DFT results

DFT (PBEsol) run on BiLaO₂Se in P2₁/m, +3% strain along [001], no Poisson relaxation finished: theoretical energy band gap = 2.10 eV